Simulation summary

The (10-10) surface plane of hexagonal Al5Si (P-62m, no. 189) (16.9 Å thick layer) was studied in MACE-MPA-0 (machine-learned potential), where its surface energy per unit area equals 0.85 J m⁻².
Within optPBE-vdW, the (1 1 0) surface plane of tetragonal Ni3AuZn2 (P4/mmm, no. 123) (7.9 Å thick layer) (remark: doubtful: it includes the strain energy of another functional's geometry) is found to have a surface energy per unit area of 1.37 J m⁻².
The (0 1 0) surface plane of monoclinic VHf2NbC4 (C2/m, no. 12) (6.3 Å thick layer) was studied in optB88-vdW, where its work function φ equals 3.89 eV.
The (11-20) surface plane of rhombohedral Zn2STe (R3m, no. 160) (4.0 Å thick layer) was studied in PET-OMat-S (machine-learned potential), where its surface energy per unit area equals 0.15 J m⁻².
cubic Ni2As (Fm-3m, no. 225) was studied in HISS, where its density of states within about 0.4 eV of the Fermi energy equals 0.540 states/eV per atom.
Within WC, the (10-11) surface plane of rhombohedral Pd2AuSn4 (R-3m, no. 166) (11.2 Å thick layer) is found to have a work function φ of 4.35 eV.
Within DFT-HSE06, the (1 0 0) surface plane of tetragonal BaAuIn3 (I4mm, no. 107) (9.5 Å thick layer) is found to have a computed band gap of 0.00 eV.
The (1 0 0) surface plane of tetragonal Fe4Pd4Ni (I4/mmm, no. 139) (8.0 Å thick layer) was studied in DFT-HSE06 (remark: doubtful: the cells may be in different spin or electronic states, so their differences needn't come from the stated change), where its density of states within about 0.2 eV of the Fermi energy equals 0.315 states/eV per atom and its spin polarization around the Fermi energy equals -39.58 %.
The (1 0 0) surface plane of tetragonal RhNi3 (I4/mmm, no. 139) (3.5 Å thick layer) was studied in HSEsol (remark: doubtful: it includes the strain energy of another functional's geometry), where its surface energy per unit area equals 2.10 J m⁻².
Within DFT-PBEsol, tetragonal KNaTl2Cl8 (I-4, no. 82) is found to have a crystallographic density Dx of 3.714 g/cm3, a mean distance to the closest neighbouring atom of 2.554 Å, a cell length a of 6.728 Å, a lattice parameter c of 14.90 Å, an average distance from K to its 8 nearest neighbors of 3.154 Å and an average distance from Na to its 8 nearest neighbors of 3.040 Å.
Within TASK, Co substituting for Ni in tetragonal Pd2Ni2GeSi (P4mm, no. 99) (1 out of 8) is found to have a density of states within about 0.4 eV of the Fermi energy of 0.172 states/eV per atom.
The neutral Ta vacancy (site 1 of 3) in trigonal VTaC2 (P3, no. 143) (36-atom host supercell, chemical potentials taken from the elemental phases) was studied in PET-MAD-S 1.6 (machine-learned potential), where its formation enthalpy equals 8.02 eV.
Within DFT (LDA), the (0001) surface of CuSe2 (P63/mmc) (9.7 Å film) is found to have a density of states within about 0.2 eV of the Fermi energy of 1.038 states/eV per atom.
Within MACE-MPA-0 (machine-learned potential), monoclinic Cd4HgSeTe4 (Cm, no. 8) is found to have an E_form of -0.45 eV atom⁻¹.
As measured, Pd (fcc, Fm-3m) has a mean surface energy of 2.1 J/m². Within PET-OMat-S (machine-learned potential), the (0001) surface of Pd (R-3m) (6.8 Å film) is found to have a surface energy per unit area of 1.21 J m⁻².
monoclinic AgRh3Ni4Pt (Cm, no. 8) was studied in DFT-PBEsol, where its density of states within about 0.4 eV of the Fermi energy equals 1.530 states/eV per atom, its spin polarization around the Fermi energy equals -22.83 %, its largest local magnetic moment (spin contribution) equals 0.721 Bohr magnetons and its alloy formation enthalpy from the Fmm2 parent compounds AgRh3Pt5 and AgRh3Ni5 equals -9.845 meV/atom.
A slab model of the (110) surface of LiCaCoH6 (~9 Å thick) was studied in DFT-HSE06, where its computed band gap equals 4.31 eV.
A neutral Ga-on-Ir antisite (8-fold site) in La3Ir3Ga2 (P21/m) (32-atom cell) was studied in DFT-HSE06, where its density of states within about 0.4 eV of the Fermi energy equals 0.500 states/eV per atom.
Within DFT-HSE06, the (1 1 0) surface plane of tetragonal CaLa2Cu3 (P4/mmm, no. 123) (10.0 Å thick layer) is found to have a density of states within about 0.2 eV of the Fermi energy of 0.614 states/eV per atom.
Within DFT-PBEsol, the (1 0 1) surface plane of tetragonal Ca3Ag2Zn (P4/mmm, no. 123) (3.4 Å thick layer) is found to have a work function φ of 3.04 eV.
In substituting for Ga in B2 CoGa (Pm-3m, no. 221) (1 out of 16) was studied in DFT-PBEsol, where its cell length a equals 2.857 Å, its doped-site bond distance d_avg, averaged over the 8 nearest neighbours equals 2.545 Å and its atomic volume change ΔΩ/Ω0 equals 1.811 %.
The neutral Ba vacancy (3-fold site) in monoclinic Ba2OFAt (C2/m, no. 12) (30-atom host supercell, chemical potentials taken from the elemental phases) was studied in DFT-HSE06 (remark: doubtful: it includes the strain energy of another functional's geometry), where its formation enthalpy equals 8.28 eV.
Within MACE-MPA-0 (machine-learned potential), monoclinic Hf5ZrO2 (C2, no. 5) is found to have a shear sound speed (polycrystalline) of 2.398 km s⁻¹ and an elastic Debye temperature θD of 309.1 K.
Within DFT-r2SCAN, the neutral Ba vacancy in tetragonal Ba2AuAg3Sn4 (P-4m2, no. 115) (30-atom host supercell, chemical potentials taken from the elemental phases) is found to have a formation enthalpy of 3.84 eV.